Computed values

Q: What does rev-vdW-DF2 give for an ordered monolayer of the phosphonic acid C12H27O3P (R-PO(OH)2 → RPO3H* + H*, R = dodecyl, H* on a surface anion) on bare rutile TiO2(110) (5.23 molecules/nm², 2 per cell) (remark: this kind of calculation missed its lab check; sensitive to the slab's thickness; not every molecule is bonded to the surface; protons moved, so the layer isn't quite the equation's product)?
A: The film thickness from the topmost atom of the uncoated substrate to the topmost atom of the monolayer, ignoring hydrogen is 16.6 angstrom.

Q: What does LAK on r2SCAN geometries give for an In atom (bonded to 5 O; 3.37 Å from the defect) at interstitial H (charge -1; as H on metal; nearest metals In at 1.8 Å, Zn at 2.2 Å, Zn at 2.5 Å, Zn at 3.2 Å and In at 3.3 Å) in amorphous In-Ga-Zn oxide (In:Ga:Zn = 5:1:6) (remark: such values missed their lab check, which had only other elements; a learned potential made the glass; usually not the lowest form at this charge)?
A: The ¹¹⁵In quadrupolar coupling constant C_Q is 212 MHz.